gaseous InBr3(NCMe)⁺, doublet, cation of: (acetonitrile)tribromoindium by ωB97X-D3(BJ) -> widest Br–In–N angle 109 deg